Calculated properties

r2SCAN+rVV10 with HSE06 band edges gives Vac_Sb in Sb₃AsSe₆ (P2₁/m) (site 2e at 0.43 0.25 0.86) a transition level above valence band (0/-1) of 0.00 eV, a transition level below conduction band (0/-1) of 0.39 eV, a transition level above valence band (-1/-2) of 0.01 eV, a transition level below conduction band (-1/-2) of 0.38 eV, a transition level above valence band (-2/-3) of 0.03 eV and a transition level below conduction band (-2/-3) of 0.37 eV. DFT-HSE06 gives Ti_Si in zircon-type hafnium(IV) silicate a transition level above valence band (+2/0) of 0.08 eV, a transition level below conduction band (+2/0) of 7.16 eV, a transition level above valence band (0/-1) of 5.45 eV, a transition level below conduction band (0/-1) of 1.78 eV, a transition level above valence band (-1/-2) of 6.95 eV and a transition level below conduction band (-1/-2) of 0.29 eV. r2SCAN with HSE06 band edges gives Hᵢ in La₂Ti₂SiO₉ (C2/m) (in the growth that favours it most) (remark: further charges may be stable) a formation energy with Fermi level at valence band top (charge +1) of -2.30 eV. DFT-r2SCAN predicts that Asᵢ diffusion in indium monophosphide (zinc-blende, singly positive) (remark: The lowest form's or the saddle's largest moves, in the smaller cell and then in HSE06, add up to over 0.8 Å, so HSE06's value is less sure) has a migration barrier (in all three dimensions) of 0.69 eV. DFT-HSE06 predicts that Vac_Ba in Ba₂SrO₃ (Immm) (remark: further charges may be stable) has a transition level above valence band (0/-2) of 0.50 eV and a transition level below conduction band (0/-2) of 3.05 eV. DFT-r2SCAN gives Zr₄CN (110) (I4₁md) (terminated by 2 Zr, with CN beneath) a surface energy of 2.45 J/m2. r2SCAN+rVV10 predicts that BaP₂ (101̄) (P2₁/c) (terminated by a half-occupied layer of Ba, with Ba and P beneath) has a tensile surface stress averaged over directions of 0.9 N/m. DFT-r2SCAN gives Y₃GaO (001) (Cmcm) (terminated by a half-occupied layer of O, with Y beneath) an outer atoms move out from slab middle (O) of -0.28 Å. DFT-HSE06 gives AgInSeS (111̄) (Cc) (S-terminated, with In beneath, from the bulk band edges) an ionization energy of 6.29 eV. DFT-HSE06 predicts that Tl on Pb's site in alpha-PbO (P4/nmm) (remark: further charges may be stable) has a transition level above valence band (+1/0) of 0.17 eV, a transition level below conduction band (+1/0) of 1.79 eV, a transition level above valence band (0/-1) of 0.37 eV and a transition level below conduction band (0/-1) of 1.59 eV. DFT-r2SCAN predicts that tetragonal double perovskite strontium zinc tungstate (101) (terminated by a half-occupied layer of Zn, with O beneath, from the bulk band edges) has an ionization energy of 5.18 eV. DFT-HSE06 gives Zr on Al's site next to interstitial H in wurtzite AlN (P63mc) a binding energy (positive if they attract) (Zr_Al(+1) + H_i(+1) → Zr_Al–H_i(+2)) of -0.33 eV, a binding energy (positive if they attract) (Zr_Al(+1) + H_i(-1) → Zr_Al–H_i(0)) of 1.32 eV and a binding energy (positive if they attract) (Zr_Al(0) + H_i(-1) → Zr_Al–H_i(-1)) of 0.79 eV.